Q: What does RPA, on RPBE's structures give for a (111) slab of cubic Ni7Si [Fm-3m] (sites: 1)?
A: The carbon adsorption energy in the random phase approximation is 2.18 eV.